Calculated properties

CaZrHf2O7 (space group #5) by MACE-MPA-0 (machine-learned potential) (remark: without LO-TO splitting) => top zone-centre optical mode 784 cm⁻¹
TaPd3 (space group #59) by MACE-MPA-0 (machine-learned potential) (remark: without LO-TO splitting) => top zone-centre optical mode 197 cm⁻¹
MgPtZnIn (space group #216) by PET-OMAD-S (machine-learned potential) (remark: without LO-TO splitting) => top zone-centre optical mode 241 cm⁻¹
MnSnNi10 (space group #12) by MACE-MPA-0 (machine-learned potential) (remark: without LO-TO splitting) => top zone-centre optical mode 278 cm⁻¹